the (110) FePt2Ni surface in Pmmm (4.3 Å thick layer) was studied in DFT (PBEsol), where its density of electronic states g(E) within roughly 0.2 eV on either side of the Fermi level equals 1.212 states/eV per atom, its near-E_F spin polarization equals -40.98 % and its largest single-site spin moment (m_max) equals 3.143 μ_B.